With a mean-field microkinetic model on rev-vdW-DF2 (worse than guessing on published processes), we obtain for CoSi₂ deposition on silicon-terminated CoSi₂(111) by thermal ALD with alternating exposures to Co(C5H7O2)2 (first) and SiH₂I₂ (doses: 10 Pa for 2 s then 100 Pa for 10 s, with 5 s purges, acac: acetylacetonate) (remark: this model missed its lab check; growth from the precursor alone may be false; the model has no sink for the precursor's carbon, so any that stays limits growth; saturation is unsure, as dense layers rebuild the surface; no growth of CoSi2, with solid SiO2 favoured; that may be false, as this functional puts deposition too far uphill) a net Si GPC at 200 °C of 0.015 atoms/nm².